First-principles data

Crystal & Space group & Case & Functional & Remark & Result \\
\hline
Pb3HfTi2O9 & Pmm2 & - & SevenNet-l3i5 (machine-learned potential) & without LO-TO splitting & highest zone-center phonon frequency 704 cm-1 \\
B2 NiTi & Pm-3m & - & AM05 & doubtful: it includes the strain energy of another functional's geometry & energy relative to the P21/m structure 46.05 meV/atom \\
Zr2MoRu3Si3 & Amm2 & +2% [100] uniaxial strain & DFT (PBEsol) & - & volume 15 Å³/atom \\
ordered Mg0.75Zn0.25O & R-3m & (10-10) biaxial strain, ε = -1.5% & DFT (PBEsol) & - & volume 9 Å³/atom \\
Ba2SnTiO6 & Pmm2 & - & r2SCAN meta-GGA & - & volume 14 Å³/atom \\
RuCuAl & Fmmm & - & DFT (PBEsol) & - & calculated band gap 0.0 eV \\
CsBaI3 & Pm-3m & lattice parameters set to CsPbI3 values & HSE06@PBE & - & calculated smallest direct gap 4.641 eV \\
lithium lanthanum tungstate & I-4 & (001) biaxial strain, ε = -1% & PET-OMAD-S (machine-learned potential) & - & energy relative to the unstrained cell 0.890 meV/atom; mean in-plane stress, positive in tension -1.141 GPa \\
SnSSe & - & isolated sheet & DFT (PBEsol) & - & formation energy -0.4 eV/atom \\
CaCdAsBr & Pmm2 & - & DFT (PBE) & - & lowest optical phonon at the zone centre (negative if imaginary) 29.62 cm⁻¹; mean electronic relative permittivity 5.705; long-wavelength refractive index (mean over directions) 2.389 \\
Ti2NbVN4 & R3m & (10-10) biaxial strain, ε = -1.5% & GFN1-xTB (tight binding) & - & energy relative to the unstrained cell 3.444 meV/atom; mean in-plane stress, positive in tension -5.532 GPa \\
MgCd5Se6 & P3m1 & - & r2SCAN meta-GGA & without LO-TO splitting & highest zone-center phonon frequency 298 cm-1 \\
barium & I4/mmm & - & DFT (PBEsol) & - & density of states within about 0.4 eV of the Fermi level 1.398 states/eV per atom; Drude plasma energy (mean over directions) 3.010 eV; Drude plasma energy (in the basal plane) 3.003 eV; Drude plasma energy (along c) 3.023 eV; resistivity times mean free path, ρλ (mean over directions) 23.09 10⁻¹⁶ Ω m²; resistivity times mean free path, ρλ (in the basal plane) 23.25 10⁻¹⁶ Ω m² \\
Ta3V2N5 & Amm2 & - & r2SCAN meta-GGA & - & volume 10 Å³/atom \\
Mg3Zn2O5 & C2/m & +3% uniaxial strain along [001] & SevenNet-l3i5 (machine-learned potential) & - & volume 10 Å³/atom \\
CaRuO2Te & P4/mmm & - & WC & doubtful & net magnetic moment 0.0 μB/atom \\